Simulation summary

We ran HSE06 hybrid DFT on Mg<sub>4</sub>YPt<sub>2</sub> (space group #136) and found that its computed band gap E<sub>g</sub> is 0.0 eV.
When CoAl<sub>12</sub> (space group #204) is calculated with PBEsol+DMFT, the maximum long-time d-shell magnetic moment in the paramagnetic phase is 0.124 Bohr magnetons, the largest instantaneous d-shell magnetic moment is 1.375 Bohr magnetons and the quasiparticle mass enhancement factor m*/m<sub>b</sub> is 1.070.
When LaLuSc<sub>2</sub>O<sub>6</sub> (space group #44) is calculated with DD-r2SCANH, the computed width of the largest electronic gap close to E<sub>F</sub> is 6.420 eV and the computed HOMO-LUMO energy gap ΔE<sub>HL</sub> is 6.420 eV.
We ran r2SCAN meta-GGA on Te replacing P (Te<sub>P</sub>) in MoPAs (space group #12) (substituted fraction x = 1/12) and found that its electronic density of states near the Fermi level (within about 0.4 eV) is 0.316 states/eV per atom.
We ran DFT (PBEsol) on the (101) surface of Ra2TeF2 (space group I4/mmm) (8.5 Å film) and found that its ionization energy is 2.6 eV.
When Zr replacing Zn (Zr<sub>Zn</sub>) in zinc-blende ZnTe (substituted fraction x = 1/16) is calculated with r2SCAN meta-GGA, the substitutional energy is 1.1 eV.
We ran r2SCAN meta-GGA on the TiVRhGa (110) surface (space group #216) (6.5 Å thick film) and found that its γ<sub>surf</sub> is 2.2 J m-2.
When Cl replacing F (Cl<sub>F</sub>) (site 1 of 2) in AgTaF<sub>6</sub> (space group #132) (substituted fraction x = 1/24) is calculated with r2SCAN meta-GGA, the a-axis lattice constant is 5.075 Å, the c-axis length is 9.259 Å, the mean distance between the dopant and the closest atom is 2.378 Å and the lattice volume change on a per-atom basis is 1.984 %.
We ran HSE06+D3 on an ultrathin sheet of HfSn<sub>4</sub>SSe<sub>9</sub> (space group #8) (thickness of 2 layers) (remark: doubtful) and found that its ionization energy is 6.4 eV.
When Ta2Ti4SnPb (space group C2) is calculated with r2SCAN meta-GGA, the electronic density of states near the Fermi level (within about 0.4 eV) is 1.190 states/eV per atom and the mixing enthalpy with respect to F4132 Ti<sub>6</sub>SnPb and F4132 Ta<sub>6</sub>SnPb is 9.429 meV per atom.
When Zn replacing Ge (Zn<sub>Ge</sub>) in Ti<sub>3</sub>Ge (space group #223) (substituted fraction x = 1/8) is calculated with HSE06 hybrid DFT, the electronic density of states near the Fermi level (within about 0.4 eV) is 0.994 states/eV per atom.
When an ultrathin sheet of 2H-CdI<sub>2</sub> (1-layer slab) is calculated with DFT-LDA, the electron affinity is 3.9 eV.
We ran EAM (force field) on Co3Ag (space group Pmmn) and found that its bulk modulus B is 159 GPa.
When Cu<sub>4</sub>CoSnSiS<sub>7</sub> (space group #1) is calculated with DFT (PBEsol) (remark: not the ground state), the polycrystalline longitudinal sound velocity is 5.404 km s⁻¹, the transverse acoustic velocity v<sub>T</sub> in polycrystalline form is 2.725 km s⁻¹ and the elastic-constant Debye temperature T<sub>D</sub> is 347.4 K.
We ran N12-SX on P replacing O (P<sub>O</sub>) (site 2 of 2) in CaNi<sub>4</sub>O<sub>8</sub> (space group #166) (12.5% P substitution) (remark: doubtful: the cells may differ in a second way, such as a distortion that only some of them made, so their differences needn't come from the stated change) and found that its computed width of the largest electronic gap close to E<sub>F</sub> is 1.869 eV, its computed HOMO-LUMO energy gap ΔE<sub>HL</sub> is 1.869 eV and its maximum spin magnetic moment on a single atom is 0.742 Bohr magnetons.
When Nb replacing Co (Nb<sub>Co</sub>) in D019 MoCo<sub>3</sub> (substituted fraction x = 1/18) is calculated with r2SCAN meta-GGA, the electronic density of states near the Fermi level (within about 0.4 eV) is 0.787 states/eV per atom, the electron spin polarization in an energy window around E<sub>F</sub> is -2.28 %, the total magnetic moment per cell is 11.83 Bohr magnetons and the maximum spin magnetic moment on a single atom is 1.099 Bohr magnetons.
When the (100) surface of Si2C (space group I-4m2) (4.9 Å film) is calculated with DFT-LDA, the electronic density of states near the Fermi level (within about 0.2 eV) is 0.346 states/eV per atom.
When Ta2Mo6Se15Cl (space group Cm) is calculated with DFT-LDA, the electronic density of states near the Fermi level (within about 0.4 eV) is 0.373 states/eV per atom.
When Fe replacing Ta (Fe<sub>Ta</sub>) in TaSi<sub>2</sub> (space group #153) (substituted fraction x = 1/9) is calculated with HSE06 hybrid DFT, the electronic density of states near the Fermi level (within about 0.4 eV) is 0.216 states/eV per atom.
When the (010) surface of Pd13Sn2 (space group P-1) (11.9 Å film) is calculated with DFT (PBEsol), the electronic density of states near the Fermi level (within about 0.2 eV) is 1.086 states/eV per atom.
We ran DFT (PBEsol) on neutral H in an interstitial position (H<sub>i</sub>) in TiV<sub>5</sub>Sb<sub>2</sub> (space group #115) (32-atom supercell) and found that its electronic density of states near the Fermi level (within about 0.4 eV) is 1.014 states/eV per atom.
When a neutral Se-site vacancy (V<sub>Se</sub>) (5-fold site) in Hf<sub>2</sub>Se<sub>3</sub> (space group #11) (supercell size: 30 atoms, chemical potential limit: Se-rich) is calculated with r2SCAN meta-GGA, the ΔE<sub>f</sub> is 4.4 eV.
When the Mg<sub>4</sub>CuGa (001) surface (space group #15) (7.2 Å thick film) is calculated with r2SCAN meta-GGA, the γ<sub>surf</sub> is 0.9 J m-2.
When a neutral Bi-site vacancy (V<sub>Bi</sub>) in NaMnBi (space group #129) (24-atom supercell) is calculated with DFT-LDA (remark: doubtful: the moment doesn't fit the electron count, so bands are partly filled on this k-mesh), the total magnetic moment per cell is 0.523 Bohr magnetons and the maximum spin magnetic moment on a single atom is 3.527 Bohr magnetons.
When MgZnFe2Pd12 (space group I4/mmm) is calculated with SevenNet-l3i5 (machine-learned potential), the bulk modulus B is 166 GPa.
We ran HSE06 hybrid DFT on the perovskite NaFeF<sub>3</sub> (100) surface (8.5 Å thick film) and found that its γ<sub>surf</sub> is 0.5 J m-2.
When a (100) slab of ordered Cs0.5Rb0.5SbS2 (space group C2) (7.9 Å film) is calculated with optPBE-vdW, the electron affinity is 2.2 eV.
We ran DFT-LDA on Ti replacing Al (Ti<sub>Al</sub>) (site 2 of 2) in ordered In<sub>0.75</sub>Al<sub>0.25</sub>As (space group #8) (substituted fraction x = 1/6) (remark: doubtful: it includes the strain energy of another functional's geometry) and found that its substitutional energy is 0.8 eV.
We ran mTASK on CdHg<sub>2</sub>Zn<sub>3</sub>Te<sub>6</sub> (space group #8) and found that its computed width of the largest electronic gap close to E<sub>F</sub> is 1.301 eV and its computed HOMO-LUMO energy gap ΔE<sub>HL</sub> is 1.301 eV.
When a neutral Sr-site vacancy (V<sub>Sr</sub>) in Ba<sub>2</sub>SrNBi (space group #123) (30-atom supercell, elemental reference states) is calculated with PET-OMat-S (machine-learned potential), the ΔE<sub>f</sub> is 2.0 eV.
When In<sub>3</sub>Ga<sub>3</sub>P<sub>4</sub>Sb<sub>2</sub> (space group #1) is calculated with DFT-LDA, the electronic density of states near the Fermi level (within about 0.4 eV) is 0.081 states/eV per atom.
When NbNiSi (space group #129) is calculated with r2SCAN meta-GGA, the mean atomic volume is 13 Å3/atom.